Simulation summary

a 3-atom W cluster on α-cristobalite SiO<sub>2</sub>(101) at 4.9 Cl nm⁻² (lowest form found, unreacted with the surface) was studied in DFT (PBEsol) (remark: the same calculation in r2SCAN+rVV10 missed its lab check; rests on an intact structure that is metastable against reacting with the surface), where its average adatom–adatom binding energy per atom of the cluster, isolated-adatom reference (positive = attractive) equals 3.79 eV, its formation energy per atom with respect to bulk metal equals 5.16 eV and its average energy per atom needed to remove all atoms of the cluster from the surface to vacuum as free atoms equals 3.99 eV. a supported Mo_2 cluster on bare TiC(100) (lowest form found, unreacted with the surface) was studied in RPBE (remark: the same calculation in r2SCAN+rVV10 missed its lab check), where its average adatom–adatom binding energy per atom of the cluster, isolated-adatom reference (positive = attractive) equals 0.45 eV, its binding energy of one atom to the rest of the adsorbed cluster, relative to an isolated adatom (positive if bound) equals 0.89 eV, its formation energy per atom with respect to bulk metal equals 2.05 eV and its average energy per atom needed to remove all atoms of the cluster from the surface to vacuum as free atoms equals 3.60 eV. a supported Ti_6 cluster on bare TiN(100) (lowest form found, unreacted with the surface) was studied in r2SCAN+rVV10 (remark: this method missed its lab check; a larger cell may hold a lower, longer shape; its magnetic state differs between methods), where its average adatom–adatom binding energy per atom of the cluster, isolated-adatom reference (positive = attractive) equals 1.37 eV, its binding energy of one atom to the rest of the adsorbed cluster, relative to an isolated adatom (positive if bound) equals 1.96 eV, its formation energy per atom with respect to bulk metal equals 0.80 eV, its average energy per atom needed to remove all atoms of the cluster from the surface to vacuum as free atoms equals 4.08 eV, its energy to split into supported clusters of 4 and 2 atoms equals 1.95 eV and its energy to split into supported clusters of 3 and 3 atoms equals 2.95 eV. ruthenium cluster (n = 4) on a monolayer WSe<sub>2</sub> support (lowest form found, unreacted with the surface) was studied in HSE06+D3(BJ)//r2SCAN+rVV10 (remark: the same calculation in r2SCAN+rVV10 missed its lab check), where its average adatom–adatom binding energy per atom of the cluster, isolated-adatom reference (positive = attractive) equals 0.81 eV and its average energy per atom needed to remove all atoms of the cluster from the surface to vacuum as free atoms equals 2.96 eV.